DFT results

Compound & Space group & Case & Functional & Remark & Isotropic ¹³C hyperfine coupling a [MHz] & Axial ¹³C hyperfine coupling b (A∥ = a + 2b) [MHz] & Net spin on the atom (in its Voronoi cell) [electrons] \\
\hline
carbon (C) & Fd-3m, cubic & Ti$_{\mathrm{C}}$, charge +1, spin 1/2, about C1 symmetry, nucleus: C with 4 C at 1.48 to 1.57 Å, 2.68 Å from the atom with the most spin & PBEsol on HSE06 geometries & - & 6.77 & 0.51 & 0.004 \\
4H-silicon carbide & - & Ti$_{\mathrm{Si}}$-O$_{\mathrm{i}}$, 4H polytype, charge -1, spin 1/2, on the quasi-cubic site of Si, about Cs symmetry, nucleus: C with 4 Si at 1.86 to 1.92 Å, 4.7 Å from the atom with the most spin & PBEsol on HSE06 geometries & this charge is never the stable one; sensitive to the k-mesh & 23.1 & 0.77 & 0.010 \\